formula & space group & functional & volume [Å3/atom] \\
\hline
orthorhombic AlGa & Amm2 & GGA-PBEsol & 17.5 \\